Computed values

1. Cu [Fm-3m], Al on Cu's site at the top of the slip by 1/6[11-2] on (111): r²SCAN (remark: not checked against measurements) E_seg at the site nearest the fault plane, negative for binding -0.034 eV, Δγ per 1% of sites (dilute random solution estimate) -2.0 mJ/m²
2. Si0.5Ge0.5(100) fully covered by OH–Si–Ge–H dimers, with the adsorbates on alternating sides of the row, etch step (*Ge)(*GeH)(*Si)Si(OH) + H2O(g) + H2O(g) → (*Ge)(*GeH)Si(OH)2 + *SiH + H2O(g) (H2O breaking the Si-Si back bond, with a second H2O as the proton's relay), reactant geometry at Si: r(Si–O) = 1.66, r(Si–Si) = 2.36, r(Si–Ge) = 2.40 and 2.47 Å, scissile bond 2.36 Å, A_cell = 1.22 nm²: rev-vdW-DF2//r2SCAN+rVV10 (remark: not checked against measurements; one random arrangement of the alloy) simultaneous adsorption energy of both reactant molecules (below zero when bound) -1.31 eV, E_rxn (non-interacting products minus non-interacting reactants) -0.48 eV, ΔE on going from isolated reactants to isolated products at the preferred site among those tested -0.58 eV, energy of the adsorbed products relative to the separated reactants -0.98 eV, E_des of the gaseous product 0.50 eV
3. β-Ga2O3, fluorine–nitrogen complex (F(O)–N(O)), charge +1, spin 1/2, on the O site with 3 Ga at a mean 1.91 Å and the O site with 3 Ga at a mean 1.87 Å, about C1 symmetry, nucleus: O with 3 Ga at 1.80 to 1.97 Å, 2.88 Å from the atom with the most spin: HSE PAW-sphere p spin population of the atom 0.023 electrons
4. dissociation of an adsorbed C6 chain into CCCCC* and C* on the Rh(111) surface, chain-C6: a chain of bare carbon atoms: harmonic transition-state theory on RPBE//rev-vdW-DF2 log₁₀ of the forward rate constant k_f (s⁻¹) at 200 °C -1.2, log₁₀ of the forward rate constant k_f (s⁻¹) at 300 °C 1.1, log₁₀ of the forward rate constant k_f (s⁻¹) at 400 °C 2.8, lg(k_rev/s⁻¹) at 300 °C, site-normalised, unit coverages 0.8
5. hydroxylated monoclinic HfO2(-111), with 2.3 terminal OH and 2.3 bridging OH per nm², N atom (in C8H20HfN2; bonded to 2 C and Hf) of the adsorbed product of the step O-H* + O-Hf(NEt2)3* → (O)2Hf(NEt2)2* + HNEt2 (earlier: Hf(NEt2)4 binds at O-H and loses NEt2 as HNEt2), coverage 0.76 per nm²: r2SCAN ΔSCF on r2SCAN+rVV10 geometries (remark: not checked against measurements; the product may have lower forms) core-level N 1s binding-energy shift (relative to N bonded to 2 C and Hf in gaseous Hf(NEt2)4) -0.08 eV, initial-state part of the N 1s shift (relative to N bonded to 2 C and Hf in gaseous Hf(NEt2)4) 0.73 eV, final-state (screening) part of the N 1s shift (relative to N bonded to 2 C and Hf in gaseous Hf(NEt2)4) -0.81 eV
6. electron-attachment-induced CF3 loss from gas-phase Mo(CF3)Cl5 giving MoCl5⁻: B2GP-PLYP-D3(BJ)//ωB97X-D3(BJ) (remark: not checked against measurements) minimum energy thermochemically required for the reaction at 0 K -3.38 eV
7. clean RuAl(110) slab, surface Ru atom (bonded to 6 Al and 4 Ru, and to C of the adsorbate; level with the adsorbate-free surface's top heavy atom) beside intact adsorbed COS, at a coverage of 1.00/nm²: RPBE ΔSCF on r2SCAN+rVV10 geometries (remark: its lab check passed, but had no case like this; its calibration, in a metal, may not carry over; at best metastable, as a reacted form is lower) binding energy of the Ru 3d5/2 photoemission line (zero at the Fermi level, calibrated using one measured line) 278.93 eV
8. SiH2Cl2 adsorbed on Si-terminated IrSi(011) (axes b < a < c): optB88-vdW//rev-vdW-DF2 (remark: the same calculation in rev-vdW-DF2 missed its lab check on binding energies; some starts fell apart, so it may be short-lived) harmonic Gibbs free energy of adsorption at 10 Pa and 200 °C 0.68 eV, harmonic Gibbs free energy of adsorption at 10 Pa and 300 °C 0.92 eV, harmonic Gibbs free energy of adsorption at 10 Pa and 400 °C 1.15 eV
9. pristine Mo(110), Mo(CO)6 adsorbed on a full inhibitor layer of 1-octanethiol (bound by OctSH → C8H17S* + ½ H2; 5.9 per nm²), less one molecule per cell,, surface cell area 1.54 nm²: rev-vdW-DF2//r2SCAN+rVV10 (remark: not checked against measurements; the reference layer relaxed to a lower form) molecular E_ads, negative for exothermic adsorption -0.25 eV
10. pristine Ru(0001), reaction Ru(EtCp)2 → C14H17Ru* + H* (by C-H scission; Ru(EtCp)2 = bis(ethylcyclopentadienyl)ruthenium) at a full inhibitor layer of 3-hexyne (bound by hexyne → C6H9* + ½ H2; 3.2 per nm²), surface cell area 1.57 nm²: r2SCAN+rVV10 (remark: not checked against measurements) energy change of reaction from isolated reactants to adsorbed products 0.69 eV
11. Si-N hydrolysis reaction, assisted by H2PO4⁻, in aqueous etching of silicon nitride (modeled as a Si(NH2)3-NH2 cluster), associative attack at 1 molar etchant, with 3 more water molecules included explicitly: ωB97M-V/SMD//B3LYP-D4 (remark: this method missed its lab check; the change with temperature is unreliable; ωB97M-V's Si-N barriers are far below those from measured etch rates) largest free energy barrier at 80 °C measured from the reactants or any preceding on- or off-pathway minimum 70.0 kJ/mol, log10 k (Eyring, per bond, k in s⁻¹, 80 °C, 1 M etchant) 2.5, largest free energy barrier at 160 °C measured from the reactants or any preceding on- or off-pathway minimum 70.6 kJ/mol, log10 k (Eyring, per bond, k in s⁻¹, 160 °C, 1 M etchant) 4.4
12. bare AlN(10-10) surface, reaction NH3(g) → NH2* + H* (dissociative adsorption; NH2 goes to the Al atom and H to the N atom) at two top atoms that surface each other across a trough (bare Al and bare N), 1.23 nm² supercell: RPBE//r2SCAN+rVV10 (remark: not checked against measurements) ΔE_ads before reaction (negative if bound) -1.37 eV, overall reaction energy, from the separated reactants to the product -1.51 eV
13. amorphous SiO2 surface bearing 4.1 OH groups per nm², reaction O-H* + AlMe2(OiPr) → O-AlMe(OiPr)* + CH4 (AlMe2(OiPr) = isopropoxodimethylaluminium), surface cell area 1.45 nm²: optB88-vdW//r2SCAN+rVV10 (remark: r2SCAN+rVV10 missed its lab check on barriers; one patch of a glass that a learned potential made; the adsorbed and transition states count from slightly different forms of the surface; the slab has a lower form) E_a from the adsorbed state 0.79 eV
14. polar orthorhombic (Pca21) HfO2 with Ce on 6.25% of the cation sites, with the dopants filling adjacent cation planes in turn, normal to the polar phase's b axis, stress-free, Hf30Ce2O64 cell, uniform polarization reversal with the polar and spacer layers swapping roles: r²SCAN (remark: not checked against measurements) total energy change on polarization reversal with the dopant configuration frozen -0.1 meV per formula unit, P_s along c (ΔP/2) 49.9 μC/cm²
15. homogeneous gas reaction in which TaCl5 and Si2H6 swap ligands to yield TaHCl4 and SiH3SiH2Cl: transition-state theory with Eckart tunneling on PBE0-D3(BJ)//ωB97X-D3(BJ) (remark: not checked against measurements) log10 of the high-pressure-limit rate constant (cm³ molecule⁻¹ s⁻¹) at 100 °C -24.1, log10 of the high-pressure-limit rate constant (cm³ molecule⁻¹ s⁻¹) at 200 °C -22.0, log10 of the high-pressure-limit rate constant (cm³ molecule⁻¹ s⁻¹) at 300 °C -20.6, log10 of the high-pressure-limit rate constant (cm³ molecule⁻¹ s⁻¹) at 400 °C -19.6
16. amorphous InGaZnO4 (cooled at 270 K/ps), O atom (bonded to 1 In, 2 Ga and 1 Zn; 3.75 Å from the defect) at interstitial H (charge -1; as a hydroxyl; nearest metals Ga at 2.2 Å, In at 2.6 Å, In at 2.6 Å, Zn at 2.9 Å and In at 3.4 Å): r²SCAN (remark: not checked against measurements; a learned potential made the glass; it may ionize in a larger cell; metals trap two of the electrons, and in HSE06 such forms are almost never as stable as charge +1; without the cell's charged background, about 0.2 eV higher per unit of positive charge; with the core hole its sign may differ) O 1s binding energy shift in the initial-state approximation, relative to the O mean in the pristine film 0.66 eV, initial-state O 1s core-level binding energy shift relative to the same atom in the defect-free structure -0.06 eV